* As6C6FeMn2 (space group P-31m): DFT-PBEsol (remark: without LO-TO splitting) ω_max(Γ) 1082 1/cm